Simulation summary

We ran transition-state theory on ωB97M-V//r2SCAN+rVV10 on the reaction [C6H4N3]* + MoO2Cl2 → Cl* + [C6H4N3]MoO2Cl at a full inhibitor layer of benzotriazole (bound by benzotriazole + OH* → C6H4N3* + H2O; 2.1 per nm²) on a-SiO2 with an OH site density of 4.1 sites/nm² (lateral cell area 1.45 nm², under 10 Pa of gas) (remark: not checked against measurements; an unconfirmed saddle; one patch of a glass that a learned potential made; the slab has a lower form; with estimated vibrations) and found that its log k (base 10, k in s⁻¹) for the surface reaction from the adsorbed state at 400 °C is 3.5.

We ran DD-PBE0 on Cl on O's site in amorphous In-Ga-Zn oxide (In:Ga:Zn = 1:3:2) (at an O site originally bonded to Ga at 1.82 Å, Zn at 1.99 Å, Zn at 2.00 Å, Zn at 2.02 Å) (remark: a learned potential made the glass; not checked against measurements; one site in one model) and found that its reaction energy for filling the oxygen vacancy with ½Cl2 (charge state 0 → +1, Fermi level at the CBM, negative if favorable) is -0.69 eV and its reaction energy for filling the oxygen vacancy with ½Cl2 (charge state +2 → +1, Fermi level at the CBM, negative if favorable) is -2.03 eV.

We ran ωB97M-V//ωB97X-D3(BJ) on the gas-phase dissociation GaMe(nPr) → GaMe + nPr (remark: not checked against measurements) and found that its 0 K bond dissociation energy is 1.17 eV.

We ran ωB97M-V/SMD//B3LYP-D4 on Si–N bond rupture upon HF attack on the silicon nitride model compound Si(NH2)3-NHSiH3 in aqueous media (associative pathway, 3 additional explicit waters, etchant concentration 1 mol/L) (remark: this method missed its lab check; probably overstates the barrier, as another protonated group would leave first; ωB97M-V's Si-N barriers are far below those from measured etch rates) and found that its maximum Gibbs energy rise from the reactants or any minimum to a later transition state at 25 °C is 61.5 kJ/mol and its decadic logarithm of the Eyring–Polanyi rate per bond in s⁻¹ at 25 °C with etchant at 1 mol dm⁻³ is 2.0.

When the reaction SnH3* → SnH* + H2(g) (elimination from an adsorbed fragment; the group's H leaves with one of its own H atoms) at two bonded surface atoms (Ge-SnH3 and Ge-H) on otherwise H-covered Ge(110) (1.36 nm² cell) is calculated with transition-state theory on ωB97M-V//r2SCAN+rVV10 with a CCSD(T) cluster correction (remark: not checked against measurements; a higher saddle may lie on the way; the surface rearranged as it relaxed), the log10 of k in 1/s for the activated step at a temperature of 300 °C is -0.5, the log10 of k in 1/s for the activated step at a temperature of 400 °C is 1.5 and the log10 of k in 1/s for the activated step at a temperature of 500 °C is 3.0.

We ran B2GP-PLYP-D3(BJ)//ωB97X-D3(BJ) on the gas-phase dissociation Al(NEtMe)2 → Al(NEtMe) + NEtMe (remark: not checked against measurements) and found that its 0 K bond dissociation energy is 2.01 eV.

When an isolated pair of neutral Ti and Se atoms (lowest electronic state found, relative to the separate atoms) is calculated with scalar-relativistic r2SCAN (remark: not checked against measurements), the pair interaction energy at an interatomic distance of 0.25 Å is 8066.4 eV, the pair interaction energy at an interatomic distance of 0.3 Å is 5253.7 eV, the pair interaction energy at an interatomic distance of 0.35 Å is 3627.1 eV, the pair interaction energy at an interatomic distance of 0.4 Å is 2561.8 eV, the pair interaction energy at an interatomic distance of 0.45 Å is 1786.4 eV and the pair interaction energy at an interatomic distance of 0.5 Å is 1279.0 eV.

We ran RPBE on Fe-site Mn impurity at the edge dislocation (b = 1/2⟨111⟩) in iron in Im-3m, cubic (slip vector 1/2⟨111⟩ on (110), line sense along ⟨112⟩, one defect per 7.0 Å of dislocation length) (remark: functionals differ widely in iron) and found that its Hirshfeld moment on the Mn atom in the bulk crystal is 2.46 μ_B.

When gaseous FeH2(CO)2 (name: dicarbonyldihydridoiron) is calculated with ωB97M-V//ωB97X-D3(BJ) (remark: spin-contaminated), the contribution of iron 3d atomic orbitals to the molecular orbital holding the excess electron in the relaxed anion is 63 %, the contribution of carbon 2p atomic orbitals to the molecular orbital holding the excess electron in the relaxed anion is 21 %, the contribution of oxygen 2p atomic orbitals to the molecular orbital holding the excess electron in the relaxed anion is 14 % and the root-mean-square radius of the excess electron's orbital at the optimized anion geometry is 1.5 angstrom.

When the reaction acac* + HI* → Hacac* + I* on Mo(110) (Hacac: acetylacetone (enol), acac: acetylacetonate) is calculated with r2SCAN+rVV10//rev-vdW-DF2 (remark: not checked against measurements), the ΔE_r (each adsorbed species calculated separately) is -1.38 eV.

When HCHO adsorbed on the MeCp-precovered Ir(111) surface (1.9 MeCp/nm²) (periodic surface cell of 1.61 square nanometres) is calculated with rev-vdW-DF2 (remark: this method missed its lab check on clean surfaces; an adsorbed state may be short-lived; the clean surface's cell may differ in width), the ΔΔE_ads vs. clean surface (positive = weaker binding) is 0.08 eV.

When cyclo[C(CH2CH3)(SiH2)CHCHCHCH]* → cyclo[C(CH2CH3)(SiH)CHCHCHCH]* + H* on the Si-terminated (111) surface of CoSi2 is calculated with rev-vdW-DF2 (remark: not checked against measurements), the ΔE_r (each adsorbed species calculated separately) is -0.42 eV.

When gas-phase NiO2 fragmenting into NiO and atomic oxygen is calculated with CCSD(T)//ωB97X-D3(BJ) (remark: not checked against measurements; a ground state's spin is unsure), the 0 K bond dissociation energy is 2.66 eV.

When an In atom (neighbours O at 2.07, 2.13, 2.13, 2.14 and 2.20 Å; nearest metal In at 3.21 Å; 2.72 Å from the defect) at an O vacancy holding one H (charge 0; as H on metal; the missing O was bonded to 4 In; nearest metals In at 2.1 Å, In at 2.2 Å, In at 2.6 Å, In at 2.7 Å and Ga at 3.6 Å) in a-InGaZnO4 at a low density of 5.53 g/cm³ is calculated with HSE06 on r2SCAN geometries (remark: a learned potential made the glass; this form is never the stable one in HSE06), the s-projected atomic spin population (PAW sphere) is -0.001 electrons, the l = 1 projected spin population in the atom's PAW augmentation sphere is -0.001 electrons and the local d spin magnetization in the PAW sphere is 0.000 electrons.

When the reaction Si-Si + H2 → Si-H + H-Si of one molecule with one Si-Si bond in amorphous hydrogenated silicon with 10 at.% hydrogen content (simulated as H12Si108) (at one representative 2.36 Å bond, attacked Si coordinated to 4 Si, leaving Si coordinated to 4 Si at 88°, 102° and 111° to that bond) is calculated with PBE0-D3(BJ) on r2SCAN+rVV10 geometries (remark: barely checked against measurements; a learned potential made the glass; other bonds change too; probably about 0.2 eV too low, to judge by coupled cluster on molecules), the activation energy relative to the molecule's lowest-energy state next to the bond is 1.63 eV.

We ran r2SCAN meta-GGA on a pair of substitutional W and S atoms on the Cu sublattice of copper in Fm-3m, cubic (108-site supercell, 3.96 Å apart, on lattice sites 3.57 Å apart, sharing no host neighbours) (remark: this method missed its lab check on indium's pairs in Cu and Ag; the interaction reaches far, so further shells and periodic images may matter) and found that its E_b (positive if bound) is -0.180 eV.

We ran ωB97M-V//PBE0-D3(BJ) on the gas-phase reaction ScCl3 + H2O → ScCl2(OH) + HCl (remark: not checked against measurements) and found that its heat of reaction at 298 K (ΔH, negative if exothermic) is 22.7 kJ/mol, its free energy change ΔG for the reaction at 298 K, 1 bar is 19 kJ/mol, its free energy change ΔG for the reaction at 500 K, 1 bar is 16 kJ/mol and its free energy change ΔG for the reaction at 700 K, 1 bar is 12 kJ/mol.

We ran HISS on Ga on P's site in zinc-blende InP in F-43m (net spin 1 μB at charge -1 and 0 μB at charge -2) (remark: such values missed their lab check) and found that its free-to-bound emission linewidth at 0 K (hole capture in charge state -2) is 0.16 eV.

When the gas-phase dipolar dissociation e⁻ + FeCl2(CO) → FeCl2⁻ + CO⁺ + e⁻ is calculated with PBE0-D3(BJ)//ωB97X-D3(BJ) (remark: not checked against measurements), the thermodynamic energy threshold E_thr at 0 K is 12.64 eV.

We ran ωB97X-D3(BJ) on the abstraction reaction Zn(C2H5)2 + OH → Zn(CH3CH)(C2H5) + H2O in the gas phase and found that its Δ‡S at 298 K and 1 bar (doublet PES, referenced to separated reactants) is -131.7 J/(mol K) and its ZPE(TS) − ΣZPE(isolated reactants) for the doublet path is -5.8 kJ/mol.

When the reaction O-H* + Zr(NEtMe)4 → O-Zr(NEtMe)3* + HNEtMe (first ligand exchange) on hydroxylated (-111) surface of monoclinic ZrO2, bearing 4.5 bridging OH groups per square nanometre (1.33 nm² simulation cell) is calculated with ωB97M-V//r2SCAN+rVV10 (remark: not checked against measurements), the E_ads of the unreacted molecule (negative = bound) is -2.67 eV, the overall reaction energy, from separated reactants to separated products is -2.57 eV, the energy of reaction from isolated reactants to isolated products, at the best site identified is -3.38 eV, the ΔE_rxn from the separated reactants to the adsorbed products, prior to desorption is -3.29 eV and the desorption energy of the gaseous product is 0.72 eV.

We ran B3LYP-D4/C-PCM with 12 explicit outer waters on the aqueous [SnF6]²⁻ ion (singlet octahedral complex) and found that its mean length of the Sn–F bonds is 2.005 angstrom, its number of hydrogen bonds donated to outer-sphere water molecules is 0.00 and its number of hydrogen bonds accepted from outer-sphere water molecules is 9.

We ran HSE06 hybrid DFT on tin-site titanium in cassiterite (tin dioxide) (zero net charge) and found that its separation between the titanium atom and each of its 4 nearest oxygen atoms is 1.98 angstrom, its Ti–O stretching force constant for the 4 nearest O neighbors is 2.6 eV/Å², its Ti–O distance (5th to 6th nearest O atoms) is 2.00 angstrom and its k_stretch(Ti–O) for the 5th–6th nearest O is 1.4 eV/Å².

When CH3CCHC_ads → CH2CCHC_ads + H_ads on aluminum-terminated theta-phase CuAl2(001) is calculated with harmonic transition-state theory on RPBE//rev-vdW-DF2 (remark: the surface itself rearranges), the log10(k_f/s⁻¹) at 200 °C is 1.2, the log10(k_f/s⁻¹) at 300 °C is 3.1, the log10(k_f/s⁻¹) at 400 °C is 4.5 and the log10 of the reverse reaction rate per site in s⁻¹ at unit coverages and 300 °C is 9.7.